At the r²SCAN+rVV10//rev-vdW-DF2 level, HCOO adsorbed on Mo(321) with an Br precoverage of 6.3 nm⁻² (supercell area of 1.11 nm²) (remark: the same calculation in rev-vdW-DF2 missed its lab check on clean surfaces) shows a formation energy (against H2O(g), CH4(g) and H2(g)) of 0.77 eV and a change in adsorption energy from the clean surface (positive if weaker) of 1.16 eV.
According to r2SCAN, an In atom (bonded to 5 O; to 6 O without the defect; 2.65 Å from the defect) at interstitial H (charge +1; as a hydroxyl; nearest metals Zn at 2.3 Å, Zn at 2.5 Å, In at 2.6 Å, In at 2.8 Å and In at 2.8 Å) in amorphous In-Ga-Zn oxide (In:Ga:Zn = 3:1:1) (remark: not checked against measurements; a learned potential made the glass; includes a lasting rearrangement of the glass; without the cell's charged background, about 0.2 eV higher per unit of positive charge; with the core hole its sign may differ) has an initial-state In 1s binding-energy shift (relative to its element's mean in the defect-free film) of 0.18 eV and an initial-state In 1s binding-energy shift (relative to the same atom without the defect) of 0.10 eV.
At the LAK + Landauer transport level, the (20-21)[1-210] symmetric tilt GB in hcp Hf (remark: the same calculation in r2SCAN missed its lab check) shows a specific resistance of 1.83 fΩ m², a mean electron reflection probability of 48.1 % and a Landauer conductance per area of 0.2633 ×10¹⁵ S/m².
At the r²SCAN molecular dynamics level, a recoil event initiated on the phosphorus sublattice of InP (indium monophosphide) (space group F-43m) (PKA coordinated by 4 In, 144-atom supercell, 0 K, recoil direction [-0.2 -1 -0.57], 29° from the direction to a bonded neighbor, impact parameter 1.2 Å with the In atom 2.2 Å ahead, single trajectory, PKA energy 14.3 eV) shows a kinetic energy of the struck atom (at 433.84 fs) of 0.20 eV and a kinetic energy of the struck atom (at 652.87 fs) of 0.19 eV.
At the r²SCAN+rVV10 level, a single silver adatom supported on monolayer HfSe2 in the 1T phase (remark: this method missed its lab check on barriers; may depend on the cell and k-mesh) shows a hopping diffusion barrier in the easiest direction of 0.216 eV.
At the level of a collision-limit estimate on r²SCAN-D4//PBE0-D3(BJ), the gas-phase reaction AlMeCl2(NH3) → AlMeCl2 + NH3 (remark: not checked against measurements) shows a log10 of an upper bound on the high-pressure rate constant in s⁻¹ (200 °C) of 2.8, a log10 of an upper bound on the high-pressure rate constant in s⁻¹ (300 °C) of 5.4 and a log10 of an upper bound on the high-pressure rate constant in s⁻¹ (400 °C) of 7.1.
According to harmonic transition-state theory on r²SCAN+rVV10//rev-vdW-DF2, the reaction N2H4* → NH2NH* + H* on Rh(111) precovered with 1.9 (Cp) per nm² (1.57 nm² cell) (remark: the same calculation in rev-vdW-DF2 missed its lab check on clean surfaces' barriers; the slab's lower magnetic state isn't used) has a log10 of the forward rate constant in s⁻¹ (200 °C) of 5.5, a log10 of the forward rate constant in s⁻¹ (300 °C) of 6.6, a log10 of the forward rate constant in s⁻¹ (400 °C) of 7.4 and a log10 of the backward rate constant in s⁻¹ (300 °C, per site at unit coverages) of 2.1.
According to HISS, a missing Ge atom (V_Ge) in alpha-quartz germanium(IV) oxide (spin magnetic moments of 0 and 1 μB in charge states 0 and -1, respectively, metastable in charge state -1) (remark: one charge is never the lowest (negative U); such barriers missed their lab check, and real ones can be far lower) has a classical capture barrier from the configuration-coordinate curves (electron capture at charge 0) of 0.18 eV.
At the r²SCAN+rVV10 on rev-vdW-DF2 geometries level, an ordered monolayer of the carboxylic acid C5H10O2 (R-COOH → RCOO* + ½ H2, R = butyl) on bare WC(0001), ending in W (2-molecule cell, 3.9 molecules/nm²) (remark: not checked against measurements) shows a work function of the uncoated surface of 5.15 eV.
At the DD-r²SCAN level, an Os atom occupying a Ga lattice site (Os_Ga) in GaP (gallium monophosphide) (M_tot = 1 μ_B at q = 0, M_tot = 2 μ_B at q = -1) (remark: the spin is unsure; from an extrapolated curve; such barriers missed their lab check, and real ones can be far lower) shows a classical capture barrier from the configuration-coordinate curves (electron capture at charge 0) of 0.62 eV.
According to optB86b-vdW on r²SCAN geometries, Cd migration by the interstitial mechanism in Nb2N (space group P-31m) (remark: not checked against measurements) has a migration barrier (within the (001) plane) of 1.36 eV, a upper bound on the migration barrier (in all three dimensions) of 3.02 eV and a solution energy at the highest saddle (against bulk Cd) of 8.61 eV.
At the rev-vdW-DF2 level, the AbA BcB AbA CaC AcA polytype of 5-layer WS2 (stacking notation starts at the bottom, capitals mark anions) (remark: not checked against measurements; this method probably binds layers somewhat too strongly) shows an interlayer binding energy (per interface) of 22.63 meV/Å².